Formula; Case; Method; Remark; Φ [eV]; Change in surface work function compared with the surface before modification [eV]
initially bare Nb(110), after adsorbing 1.1 S per nm²; 0.92 nm² cell; rev-vdW-DF2//r2SCAN+rVV10; r2SCAN+rVV10 missed its lab check on level shifts; 4.84; 0.12